Computed values

At the DFT-PBEsol level, In₅GaSb₅As in No. 156 (under biaxial strain of +0.75% in the (0001) plane) shows an E(ε) − E(0) of 1.041 meV/atom and a mean in-plane stress σ_∥ (positive = tensile) of 0.682 GPa. According to DFT-PBEsol, Ca₅Au₂ in No. 15 has a theoretical band gap E_g of 0.00 eV. At the r2SCAN+rVV10 level, AgCu₄NiSn₂ in No. 6 shows a density of states within about 0.2 eV of the Fermi energy of 0.367 states/eV per atom. At the PET-OMat-S (machine-learned potential) level, chalcopyrite CuBSe₂ (biaxially strained by +1% in the (100) plane, cell otherwise fixed) shows an E(ε) − E(0) of 1.994 meV/atom and a mean in-plane stress σ_∥ (positive = tensile) of 1.842 GPa. According to HISS, YZrPt₆ in No. 123 has a theoretical band gap E_g of 0.00 eV. According to GW (G0W0 from HSE06), CdAuF5 in P-1 (-0.75% biaxial strain in the (001) plane) has a theoretical smallest valence-to-conduction band gap at the same k-point of 7.130 eV. At the WC level, Co4CuSe8 in F-43m shows a density of states within about 0.4 eV of the Fermi energy of 0.574 states/eV per atom. According to DFT-r2SCAN, FeAlGe in No. 62 has a total magnetic moment per atom of 0.33 μB per atom. At the DFT-PBEsol level, SrCa₃Mg₄ in No. 123 shows a density of states within about 0.2 eV of the Fermi energy of 0.883 states/eV per atom, a modulus of rigidity (Hill average) of 14.58 GPa, an E_Hill of 36.56 GPa, an elastic modulus C11 of 52.44 GPa, an elastic modulus C12 of 2.25 GPa and an elastic modulus C13 of 19.91 GPa. According to RS-DDH, Rb2SCl4Br2 in I4/mmm has a theoretical band gap E_g of 3.32 eV. According to SCAN, VWSiC₃ in No. 156 has an E_form of 0.20 eV/atom. At the r2SCAN+D3(BJ)-ATM level, C₄H₁₂F₄O₂Se₂Sn₂ in No. 2 (uniaxial strain ∥ [100]: +2.4%) shows a harmonic mean of the directional hole effective masses of 2.275 m_e. At the DFT-HSE06 level, V₅Tl in No. 65 shows an atomic volume of 14.5 Å3/atom. At the DFT-PBEsol level, HgZn₅S₅Se in No. 156 shows an elastic Debye temperature θ_D of 286.1 K. According to DFT-PBEsol, Cu₂ZnO₄ in No. 227 (remark: doubtful: the run may have ended in a false, metastable or unconverged electronic or spin state) has an atomic volume of 10.1 Å3/atom. According to vdW-DF-cx, Cs₂TiF₂Br₄ in No. 12 has an average electron effective mass of 2.05 m_e.